DFT results

Mo-Ag compound Mo3Ag (Cmmm, orthorhombic), (010)-oriented surface, 8.7-Å-thick slab by TASK -> work function 4.08 eV
strontium ruthenium germanide (SrRu2Ge2) (I4/mmm, tetragonal), (100)-oriented surface, 6.4-Å-thick slab by TASK -> work function 3.47 eV
VMo2 (Cmcm), (010) surface, 6.5 Å film by DFT-r2SCAN -> work function 4.70 eV
calcium iron cobalt carbide (CaFeCoC2) (I-4m2, tetragonal), (100)-oriented surface, 10.2-Å-thick slab by DFT-PBEsol -> work function 4.31 eV
Y6BSe3S2 (C2/m, monoclinic), (010)-oriented surface, 11.7-Å-thick slab by DFT-r2SCAN -> work function 2.47 eV
Sr-Mg-Y compound SrMg2Y (P4/mmm, tetragonal), (110)-oriented surface, 5.6-Å-thick slab by TASK -> work function 2.96 eV
BaGeAs (P-6m2, hexagonal), (11-20)-oriented surface, 4.6-Å-thick slab by DFT-r2SCAN (remark: doubtful) -> work function 3.07 eV
Heusler ScCu2Al, (110)-oriented surface, 6.5-Å-thick slab by DFT-PBEsol -> work function 4.00 eV
zirconium niobium carbide (Zr5NbC5) (C2/m, monoclinic), (100)-oriented surface, 4.9-Å-thick slab by r2SCAN+SOC -> work function 3.42 eV
Nb-Au compound Nb5Au (Cmmm, orthorhombic), (100)-oriented surface, 6.9-Å-thick slab by vdW-DF3-opt1 -> work function 4.70 eV
FeNb2S6, neutral S vacancy (site 1 of 3) in a sheet, 27-atom cell by DFT-PBEsol -> work function 5.40 eV
lanthanum copper silicide (La2Cu3Si) (P6_3/mmc, hexagonal), (10-10)-oriented surface, 4.8-Å-thick slab by vdW-DF-cx -> work function 1.66 eV